compound, case, theory, result
reactant complex of the gas-phase reaction Ru(cyclo[CHCHCHCHN])(EtCp) + Si(OH)3(Si(OH)3) → Ru(cyclo[CHCHCHCHN])(Si(OH)3) + Si(OH)3(cyclo[C(CH2CH3)CHCHCHCH]), "singlet; second reactant: a molecular model of an oxygen vacancy, which is an Si-Si bond; surface modeled: silica", ωB97X-D3(BJ), length of the Ru–C bond that is cleaved in the reaction 2.15 Å; Mayer bond order of the reaction's scissile Ru–C bond 2.55; scissile Si–Si bond distance 2.33 Å; Mayer index for the Si–Si bond that undergoes scission 0.88; Ru–Si separation for the bond created by the reaction 4.58 Å; Mayer bond order of the Ru–Si bond formed in the reaction 0.00
transition state of the gas-phase reaction Ru(EtCp)(dmpd) + SiH(NH2)3 → RuH(EtCp) + Si(NH2)3(CH(C(CH2)(CH3))2), "singlet path; second reactant: a molecular model of a hydride on nitride; surface modeled: silicon nitride; dmpd: 2,4-dimethylpentadienyl", ωB97X-D3(BJ), length of the Ru-C bond being cleaved 2.06 Å; Ru–C Mayer BO (bond being broken) 1.53; length of the Si-H bond being cleaved 2.97 Å; Si–H Mayer BO (bond being broken) 0.02; forming Ru–H bond length 1.60 Å; Mayer bond order of the developing ruthenium–hydrogen bond 0.83